Calculated properties

Formula; Space group; System; Method; Remark; E_vac − EF [eV]
trigonal Rh2NiZn3 (10-10) surface; P-3m1; film 3.6 angstroms in thickness; HSE06; -; 4.60
cubic La2NiGa6 (111) surface; Fm-3m; film 5.1 angstroms in thickness; r2SCAN+rVV10; -; 3.02
monoclinic Ir2Rh3 (010) surface; P21/m; film 3.8 angstroms in thickness; PBEsol; -; 5.48
orthorhombic SrCa2Au (010) surface; Pnma; film 14.9 angstroms in thickness; HSE06; -; 2.69
tetragonal ScSbTe (100) surface; I4/mmm; film 6.2 angstroms in thickness; r2SCAN; -; 4.77
ZrIn3; -; film, in (100) orientation,, thickness ≈ 11 Å, Pb substituted for the outermost In; r2SCAN; -; 3.84
orthorhombic CrIr2 (001) surface; Cmcm; film 10.6 angstroms in thickness; r2SCAN+rVV10; -; 5.31
VRu3; -; film, in (111) orientation,, thickness ≈ 9 Å, Ni substituted for the outermost Ru; PBEsol; -; 4.68
MnAu8Cu2; -; film, in (110) orientation,, film thickness ~8 Å, plane indexed on the ordered lattice; PBEsol; -; 4.92
SrNi2Ga2; -; film, in (101) orientation,, about 12 Å thick, orientation given in the ordered crystal's axes, with silicon in place of the outermost gallium; HISS+SOC; -; 4.31
orthorhombic SrZnGa2 (001) surface; Cmcm; film 6.7 angstroms in thickness; r2SCAN+SOC; -; 2.50
trigonal La2Pt3PdSn2 (11-20) surface; P3m1; film 11.5 angstroms in thickness; PBEsol; -; 3.80
monoclinic Ba4Ag2O (100) surface; P21/m; film 14.6 angstroms in thickness; HSE06; -; 2.24
hexagonal Pd3Cu (10-10) surface; P63/mmc; film 9.3 angstroms in thickness; LDA; -; 5.43
hexagonal Li2ZnSi (0001) surface; P63/mmc; film 16.3 angstroms in thickness; rVV10; doubtful; 2.46
Sr2MnO3F; P4/nmm; (100) surface, 5.7 Å film; r2SCAN+rVV10; not the ground state; 2.64
rhombohedral Ga2S2Te; R-3m; two-dimensional (2D) nanosheet, 2L; r2SCAN+D4; -; 5.41
tetragonal Ti5Ru4Al (110) surface; P4/mmm; film 8.7 angstroms in thickness; HSE06; -; 4.71
As3Se4; -; sheet; GAM; -; 4.29
Pd2PtGe2; Cmc21; (010) surface, 6.8 Å film; rev-vdW-DF2; -; 4.66
hexagonal TaFeB4 (11-20) surface; P6/mmm; film 9.3 angstroms in thickness; LDA; -; 5.16
WMn2Si; Fm-3m; (110) surface, 10.1 Å film; r2SCAN; doubtful; 4.76
orthorhombic Fe5Zn (010) surface; Cmmm; film 11.8 angstroms in thickness; MS-PBEl; -; 4.56
MgScRhPd; F-43m; (110) surface, 6.7 Å film; vdW-DF3-opt1; -; 4.20
rhombohedral BaSrZnAl (11-20) surface; R3m; film 8.9 angstroms in thickness; r2SCAN+SOC; -; 2.79
RhPd3As8; R-3; (0001) surface, 3.5 Å film; r2SCAN; -; 4.93
NbNiAs; -; film, in (100) orientation,, thickness ≈ 9 Å, Ge substituted for the outermost As; HSE06; -; 4.81
La2RuIr3; P63/mmc; (10-10) surface, 14.1 Å film; PBEsol; -; 2.89
rhombohedral Sr2PdZn (11-20) surface; R3m; film 6.6 angstroms in thickness; PBEsol; -; 2.98
tetragonal Mg2TiAu3 (101) surface; P4/mmm; film 6.0 angstroms in thickness; HSE06; doubtful; 3.78
trigonal LaTiNi2Ge2 (11-20) surface; P-3m1; film 4.1 angstroms in thickness; r2SCAN; -; 3.82
hexagonal Fe3Al2Ge (10-10) surface; P63/mmc; film 4.2 angstroms in thickness; LDA; -; 4.42